wurtzite AlN (P63mc), Zn on Al's site next to a vacancy of Al, charge 0, spin 1, about Cs symmetry, nucleus: Al with 4 N at 1.87 to 1.88 Å, 5.11 Å from the atom with the most spin, mean of 2 alike; hybrid DFT (HSE06) (remark: the ground state is unsure; may be spin-contaminated; the isotropic part lacks core polarization); ²⁷Al Fermi contact coupling A_iso -14.6 MHz; ²⁷Al anisotropic hyperfine constant b (A∥ = a + 2b) 0.67 MHz